First-principles data

Co, (0001) film, about 12 Å thick, with Rh for the outermost Co / DFT (LDA) / total magnetic moment per atom 1.19 Bohr magnetons per atom